First-principles data

HSE06 predicts that Nb2W3Mo4 (space group P-3m1) has an atomic volume of 16.0 A^3/atom. r2SCAN gives orthorhombic NbCuNi6 (space group Cmmm) (at 2 GPa) an atomic volume of 11.3 A^3/atom. TM predicts that rhombohedral YCrF6 (space group R-3) has a calculated energy band gap of 2.87 eV. MACE-MPA-0 (machine-learned potential) predicts that monoclinic Al4SnO8 (space group C2/m) has an atomic volume of 10.9 A^3/atom. optB86b-vdW predicts that hexagonal CaAu3Al2 (space group P6/mmm) has an atomic volume of 19.5 A^3/atom. optB88-vdW gives hexagonal Sc2HfZn6 (space group P6/mmm) an atomic volume of 17.2 A^3/atom. PET-MAD-S 1.6 (machine-learned potential) gives cubic InLaYAl (space group F-43m) an E_f of -0.52 eV per atom. LDA predicts that hexagonal TiNbSnC (space group P6_3mc) has an atomic volume of 14.8 A^3/atom.